First-principles data

We ran r2SCAN+rVV10 on the reaction O(g) → O(surface) on Ge(111), with one Cl on each top Ge atom, after adsorbing 21.7 O per nm² (1.25 nm² cell) (remark: this method missed its lab check on metals; a rebuilt layer, which a real surface needn't reach) and found that its mean ΔE_rxn from zero up to this coverage is -5.37 eV.